Simulation summary

K2CoV2O7 (P-421m), neutral O vacancy (next to 1 Co and 1 V), 24-atom cell
functional: r²SCAN
mean outward displacement of first-shell atoms from the defect site: -0.191 Å
largest displacement of a host atom: 1.481 Å

Sr$_2$Ag$_4$ZnSn$_3$ (#21)
functional: r²SCAN
density of electronic states g(E) within roughly 0.4 eV on either side of the Fermi level: 0.423 states/eV per atom

InSbTe2 (R3m), (11-20) surface, 8.6 Å film
functional: PBEsol
calculated energy gap: 0.5 eV

NiTaO$_4$(110) (#109), 7.0 Å thin film
functional: HSE06
nearest-neighbor distance averaged over all atoms: 1.875 Å
slab thickness d between the centres of the outermost atoms: 6.659 Å
shortest interatomic distance: 1.851 Å

In$_7$GaSe$_8$ (#8), isolated sheet, 1L
functional: HSE06+D3(BJ)
remark: doubtful
ionization energy: 6.4 eV

NbWSi3C5 (P3m1), neutral Si vacancy (site 3 of 3), 40-atom cell, from the pure elements
functional: PBEsol
energy of formation: 6.0 eV

Na$_3$Ba$_3$SbBi$_2$ (#157)
functional: HSE06
calculated maximum gap around the Fermi energy: 1.112 eV
calculated HOMO-LUMO energy gap ΔE$_{HL}$: 1.112 eV

Mn2CoZn (P4mm), (110) surface, 6.0 Å film
functional: HISS
calculated energy gap: 0.0 eV

Ca$_2$MnWN$_4$ (#31), neutral calcium antisite on the manganese site, 32-atom cell, μ$_i$ = μ$_i$(pure element)
functional: PBEsol
energy of formation: -2.2 eV

VCr2Mn (F-43m), (110) surface, 6.0 Å film
functional: rMS-RPBEl
remark: doubtful: it includes the strain energy of another functional's geometry
surface energy per unit area: 3.3 J m⁻²

RuNiAl (Cmcm), (001) surface, 9.4 Å film
functional: r²SCAN
density of electronic states g(E) within roughly 0.2 eV on either side of the Fermi level: 0.971 states/eV per atom

WVO4 (Pmn21), (100) surface, 7.0 Å film
functional: r2SCAN+rVV10
remark: doubtful: it includes the strain energy of another functional's geometry
surface energy per unit area: 1.8 J m⁻²

BaRhIrSn$_2$ (#119)
functional: PBEsol
remark: without LO-TO splitting
highest Γ-point phonon frequency: 217 cm^-1

MgAg2TeSe4 (Imma), (110) surface, 5.6 Å film
functional: HSE06
ionization energy: 5.3 eV

PbSnO$_3$(100) (#12), 18.8 Å thin film
functional: revTPSS
remark: doubtful: it includes the strain energy of another functional's geometry
surface energy per unit area: 0.3 J m⁻²

MnCo$_2$Ge (#139)
functional: PBEsol
bulk modulus K: 226 GPa

stannite-type Cu$_2$ZnSnS$_4$, ruthenium substitutional on copper, 1/8 substitution
functional: r2SCAN+D3(BJ)
M$_{tot}$ per cell: 3 Bohr magnetons
largest local magnetic moment (spin contribution): 1.809 Bohr magnetons

CuZrF6 (C2/m), (100) surface, 8.6 Å film
functional: HSE06
ionization energy: 9.6 eV

SrPtAuSn$_2$, (100)-cut slab, thickness ≈ 9 Å, indices referred to the ordered cell, In substituted for the outermost Sn
functional: PBEsol
nearest-neighbor distance averaged over all atoms: 2.780 Å
out-of-plane distance between the outermost atoms: 7.688 Å
shortest interatomic distance between a substituted site and the remainder of the film: 2.661 Å

MgIrP (P-62m), As substituting for P (next to 3 Ir and 6 Mg), 5.56% As
functional: HSE06
density of electronic states g(E) within roughly 0.4 eV on either side of the Fermi level: 0.152 states/eV per atom

Cd3PI3 (Pm), Si substituting for P, 1 in 4
functional: r2SCAN+D3(BJ)
M$_{tot}$ per cell: 1 Bohr magnetons
largest local magnetic moment (spin contribution): 0.243 Bohr magnetons

LaIr$_2$Ga$_2$(100) (#129), 6.4 Å thin film
functional: r²SCAN
density of electronic states g(E) within roughly 0.2 eV on either side of the Fermi level: 0.550 states/eV per atom

WCr(110) (#221), 8.5 Å thin film
functional: HSE12
density of electronic states g(E) within roughly 0.2 eV on either side of the Fermi level: 0.472 states/eV per atom

EuTiO$_3$Cl (#12)
functional: HSE06
largest local magnetic moment (spin contribution): 5.935 Bohr magnetons